Simulation summary

gaseous FeBr(CO)4, name: bromotetracarbonyliron by binary-encounter-Bethe (BEB) theory on Hartree-Fock orbitals with an ωB97M-V threshold (remark: not checked against measurements) -> electron-impact ionization rate coefficient (Maxwellian electrons, kT = 2 eV) 4.6e-16 m³/s, electron-impact ionization rate coefficient (Maxwellian electrons, kT = 3 eV) 3.2e-15 m³/s
amorphous In-Ga-Zn oxide (In:Ga:Zn = 5:1:3), O atom (bonded to 3 In and 1 Zn at 2.00 to 2.27 Å), defect-free, quenched sample 6 by r²SCAN (remark: such values missed their lab check; a learned potential made the glass) -> quadrupole coupling C_Q of ¹⁷O -2.16 MHz, field-gradient asymmetry η 0.87
tantalum heminitride (P-3m1), freestanding 0.7-nm-thick (01-11)-oriented thin film, [11-2-3] transport at 300 K, 9 atomic layers, two Ta-terminated surfaces with an as-cut outer Ta–N interlayer distance of 0.18 Å by PBEsol + non-self-consistent spin-orbit coupling on rescaled r²SCAN geometries (remark: not checked against measurements) -> ballistic conductance per width 3.91 G₀/nm, ballistic conductance per cross-sectional area 0.434 ×10¹⁵ S/m², ratio to the bulk's ballistic conductance per area 0.540, ratio to the bulk's conductivity (at the same constant relaxation time) 0.321
formation of V(N(CH3)2)Cl3 and SiH3Cl from VCl4 and SiH3N(CH3)2 by gas-phase ligand exchange by ωB97X-D3(BJ) -> V-Cl distance (reacting bond in the first reactant) 2.12 Å, V-Cl Mayer bond order (reacting bond in the first reactant) 1.20, Hirshfeld charge on the V in the first reactant 0.34 e, Si-N distance (reacting bond in the second reactant) 1.72 Å, Si-N Mayer bond order (reacting bond in the second reactant) 1.11, Hirshfeld charge on the Si in the second reactant 0.34 e
aqueous cleavage of the Si-O bond of SiF-O at a corner of the cube Si8O12, whose other corners bear H (a cluster model of SiO2) by HF, microsolvated by 3 extra waters, 1 mol/L etchant, associative route by ωB97M-V/SMD//B3LYP-D4 (remark: this method missed its lab check; the change with temperature is unreliable) -> Gibbs energy barrier at 80 °C (largest rise from the reactants or any minimum reached first) 75.2 kJ/mol, log10 of the Eyring rate per bond in s⁻¹ (80 °C, 1 mol/L of etchant) 1.7
adsorbed atomic nitrogen on (0001)-oriented Co bearing a complete hydrogen adlayer in fcc hollows, 1.19 adsorbates per nm² by r²SCAN+rVV10 (remark: at best metastable, as a reacted form is lower in r2SCAN+rVV10) -> net Bader charge on the adsorbate -0.78 e, work function change on adsorption 0.22 eV, magnitude of the adsorbate's Hirshfeld spin moment 0.06 μB
Si–O hydrolysis of SiF3-OPO(OH)2 (PSG cluster model) in pure water, associative pathway in pure water, 3 extra explicit H2O by PBE0-D3(BJ)/SMD//B3LYP-D4 (remark: this method missed its lab check; the change with temperature is unreliable) -> log10 of the Eyring rate per bond in s⁻¹ (80 °C, in pure water) 9.1, log10 of the Eyring rate per bond in s⁻¹ (160 °C, in pure water) 9.8
conversion of S(O)2(OH)(OOH) and GeH4 to H2SO4 and GeH3(OH) in an aqueous medium, 1 M in pure H2O, no dissociation, no explicit solvent waters by DLPNO-CCSD(T)/CBS//B3LYP-D4 plus ωB97M-V/SMD solvation (remark: checked against only a few measurements) -> Gibbs energy of reaction at 25 °C -385.5 kJ/mol
a-InZnO (In:Zn = 2:1), O atom (bonded to 4 In and 1 Zn; to 3 In and 1 Zn without the defect; 3.01 Å from the defect) at an O vacancy holding one H (charge +1; as H on metal; the missing O was bonded to 2 In and 1 Zn; nearest metals Zn at 1.8 Å, In at 2.1 Å, In at 2.6 Å, In at 3.7 Å and Zn at 3.8 Å) by r²SCAN (remark: such values missed their lab check; a learned potential made the glass; includes a lasting rearrangement of the glass; the sign means little, as η is near 1) -> quadrupole coupling C_Q of ¹⁷O 1.34 MHz, field-gradient asymmetry η 0.92
Cl_O defect in a-In-Ga-Zn-O with a cation ratio of In:Ga:Zn = 1:4:1, O site with nearest neighbors before doping at 1.85, 1.90, 2.13 Å (Ga) and 2.20 Å (Zn), E_C − E_F = 0, energies referred to ½Cl2 and ½O2 by r²SCAN (remark: a learned potential made the glass; not checked against measurements; one site in one model; in a larger cell the conduction band may take its electrons) -> formation energy (charge -1) 3.42 eV
tantalum(IV) carbide (Fm-3m), Cd dissolved, element-rich limits at μ_i = μ_i(pure element) or where a vacancy formation energy reaches zero, other compounds neglected by r²SCAN (remark: this method missed its lab check) -> equilibrium activation energy of diffusion by C vacancies, from its most stable site (Ta-rich) 5.81 eV, equilibrium activation energy of diffusion by C vacancies, from its most stable site (C-rich) 7.70 eV
Si dangling bond with three O back bonds near the interface of SiO2 on 4H-SiC{0001} polar faces, 4.6 Å into the amorphous SiO2 from interface 1, the Si face, (0001), of 4H-SiC against SiO2, total charge 0, reaction: Si• + HF → Si-F + H by RPBE (remark: one path at one site in one model; an end point may not be fully relaxed; not checked against measurements) -> reaction energy from separated reactants to separated products -0.58 eV